First-principles data

Q: What does r2SCAN with half a core hole give for an O atom (neighbours Zn at 1.91 Å (which has 4 O), In at 2.10 Å (5 O), Zn at 2.19 Å (5 O), In at 2.34 Å (6 O)) in amorphous In-Ga-Zn-O (In:Ga:Zn = 5:1:3) (sample 4, generated by quenching, no defect introduced, smeared by 1 eV, energy axis anchored to the peak position measured for ZnO) (remark: not checked against measurements; a learned potential made the glass)?
A: The peak cross-section of the O K-edge absorption (1st of 4 peaks) is 1.03 Mb, the peak cross-section of the O K-edge absorption (2nd of 4 peaks) is 0.80 Mb, the peak cross-section of the O K-edge absorption (3rd of 4 peaks) is 0.65 Mb and the peak cross-section of the O K-edge absorption (4th of 4 peaks) is 0.64 Mb.